When AuSeO4 [P-1] is calculated with r2SCAN+rVV10 shifted to the HSE06 gap, the long-wavelength refractive index is 2.58, the high-frequency dielectric constant is 6.67, the n(589 nm) is 1.77, the long-wavelength birefringence is 1.480, the optical anisotropy Δn (589 nm) is 1.281 and the direct-transition absorption onset at α = 1 × 10⁴ cm⁻¹ is 1.11 eV. When monoclinic NaAlSi$_3$O$_8$ [Pc] is calculated with r2SCAN shifted to the HSE06 gap, the long-wavelength refractive index is 1.50, the high-frequency dielectric constant is 2.26, the n(589 nm) is 1.51, the long-wavelength birefringence is 0.009, the optical anisotropy Δn (589 nm) is 0.009 and the Abbe value is 83. As measured, NaAlSi3O8 (albite, P-1) has a refractive index of 1.53 (at 589 nm, single value) and a size of the birefringence of 0.008 (single crystal, visible). When triclinic C$_6$H$_6$FeN$_3$O$_2$S [P$\bar{1}$] is calculated with r2SCAN+rVV10 shifted to the HSE06 gap, the long-wavelength refractive index is 2.18, the high-frequency dielectric constant is 4.75, the n(589 nm) is 2.43, the long-wavelength birefringence is 0.600, the optical anisotropy Δn (589 nm) is 0.789 and the direct-transition absorption onset at α = 1 × 10⁴ cm⁻¹ is 2.44 eV. When monoclinic Pb$_2$In(PO$_4$)(P$_2$O$_7$) [P2$_1$/c] is calculated with r2SCAN shifted to the HSE06 gap, the long-wavelength refractive index is 1.81, the high-frequency dielectric constant is 3.29, the n(589 nm) is 1.84, the long-wavelength birefringence is 0.021, the optical anisotropy Δn (589 nm) is 0.022 and the Abbe value is 43. When tetragonal Rb$_2$NaHgF$_6$ [I4/mmm] is calculated with r2SCAN shifted to the HSE06 gap, the long-wavelength refractive index is 1.78, the high-frequency dielectric constant is 3.16, the n(589 nm) is 1.34, the long-wavelength birefringence is 0.032, the optical anisotropy Δn (589 nm) is 0.315 and the direct-transition absorption onset at α = 1 × 10⁴ cm⁻¹ is 1.40 eV. We ran r2SCAN+rVV10 shifted to the HSE06 gap on Tl2CS3 [C2/c] and found that its long-wavelength refractive index is 2.71, its high-frequency dielectric constant is 7.33, its n(589 nm) is 3.11, its long-wavelength birefringence is 0.363, its optical anisotropy Δn (589 nm) is 0.582 and its direct-transition absorption onset at α = 1 × 10⁴ cm⁻¹ is 2.42 eV. We ran r2SCAN shifted to the HSE06 gap on Ra3Yb4O9 [R32] and found that its long-wavelength refractive index is 1.88, its high-frequency dielectric constant is 3.53, its n(589 nm) is 1.91, its long-wavelength birefringence is 0.051, its optical anisotropy Δn (589 nm) is 0.055 and its Abbe value is 45. When monoclinic Li$_2$PbNpS$_4$ [P2/m] is calculated with r2SCAN shifted to the HSE06 gap, the long-wavelength refractive index is 2.59, the high-frequency dielectric constant is 6.69, the n(589 nm) is 2.80, the long-wavelength birefringence is 0.229, the optical anisotropy Δn (589 nm) is 0.249 and the direct-transition absorption onset at α = 1 × 10⁴ cm⁻¹ is 1.79 eV.